Computed values

At the AM05 level, In3AlSb2As2 (space group Pmm2) shows a mixing enthalpy with respect to Pmm2 In₃AlSb₄ and Pmm2 In₃AlAs₄ of 25.67 meV per atom.